DFT results

DFT (r2SCAN) run on Ti2MnIr2CoAl2 [P-4m2], Zn substituting for Mn, 1 in 4 (remark: doubtful) finished: ΔE_sub = -0.03 eV
OFR2 run on L12 TaRh3, silver substituting for tantalum, substitution level 1/8 (remark: doubtful: it includes the strain energy of another functional's geometry) finished: ΔE_sub = 3.51 eV
OFR2 run on UNi4In [F-43m], Cd substituting for In, 1 in 4 (remark: doubtful: it includes the strain energy of another functional's geometry) finished: ΔE_sub = 0.22 eV
PET-OMat-S (machine-learned potential) run on CaYIr4 [No. 216], strontium substituting for yttrium, substitution level 1/4 finished: ΔE_sub = 1.62 eV
PET-OMat-S (machine-learned potential) run on Co2NiAl [P4/mmm], Cd substituting for Al, 1 in 8 finished: ΔE_sub = 2.44 eV
DFT-PBEsol run on K2Cu2GeS4 [No. 13], aluminum substituting for germanium, substitution level 1/4 finished: ΔE_sub = -1.40 eV
DFT-PBEsol run on La5In2As [No. 140], tin substituting for arsenic, substitution level 1/4 finished: ΔE_sub = 0.69 eV
DFT (r2SCAN) run on Cd2InVAs4 [No. 82], tungsten substituting for vanadium, substitution level 1/4 (remark: doubtful: it includes the strain energy of another functional's geometry) finished: ΔE_sub = 1.15 eV
hybrid DFT (HSE06) run on NbPt12Al3 [No. 123], cadmium substituting for aluminum (site 2 of 2), substitution level 1/6 finished: ΔE_sub = 2.12 eV
PET-OMat-S (machine-learned potential) run on In3Ga5P2As6 [P1], Be substituting for Ga (site 1 of 5), 1 in 10 finished: ΔE_sub = 0.51 eV
r²SCAN+rVV10 run on Zr6VSb2 [No. 157], silicon substituting for antimony, substitution level 1/6 finished: ΔE_sub = 0.32 eV
SevenNet-0+D3(BJ) (machine-learned potential) run on Y2Se2Te [Immm], I substituting for Te, 1 in 7 finished: ΔE_sub = -0.63 eV
r²SCAN+SOC run on MoPd9Ag2 [No. 123], cadmium substituting for silver, substitution level 1/4 finished: ΔE_sub = -1.03 eV
DFT-PBEsol run on Hf2ZrTiSe8, Cl substituting for Se (site 2 of 4) in a sheet, 1 in 16 finished: ΔE_sub = -0.87 eV
DFT-PBEsol run on AlB3P3As [Pm], Te substituting for As, 1 in 8 finished: ΔE_sub = 2.04 eV
PET-OMat-S (machine-learned potential) run on Ta5VPt2 [No. 115], aluminum substituting for platinum, substitution level 1/8 finished: ΔE_sub = 0.95 eV
hybrid DFT (HSE06) run on ordered Cd0.4Zn0.6O [No. 44], gallium substituting for cadmium, substitution level 1/6 (remark: doubtful: it includes the strain energy of another functional's geometry) finished: ΔE_sub = -1.55 eV
r²SCAN+D3(BJ)-ATM run on ordered AlAs0.2Sb0.8 [No. 82], tellurium substituting for antimony, substitution level 1/16 (remark: doubtful) finished: ΔE_sub = 0.63 eV
r²SCAN+SOC run on MgCd2Hg4Te7 [No. 1], aluminum substituting for cadmium (site 2 of 2), substitution level 1/4 (remark: doubtful: it includes the strain energy of another functional's geometry) finished: ΔE_sub = 0.66 eV
r²SCAN+rVV10 run on strontium tungstate [No. 15], rhodium substituting for tungsten, substitution level 1/4 finished: ΔE_sub = 9.24 eV
r²SCAN+SOC run on FeSi2 [P4/mmm], Ti substituting for Si, 1 in 16 finished: ΔE_sub = 0.15 eV
DFT-PBEsol run on BaSe2S [No. 113], potassium substituting for barium, substitution level 1/8 finished: ΔE_sub = 2.83 eV
DFT (r2SCAN) run on Cd2Zn3S5 [C2], Al substituting for Zn (site 2 of 2), 1 in 9 finished: ΔE_sub = 0.78 eV
DFT-PBEsol run on Au7AgIn6Sn2 [No. 25], bismuth substituting for tin (next to 2 Ag and 5 Au), substitution level 1/4 (remark: doubtful) finished: ΔE_sub = 0.28 eV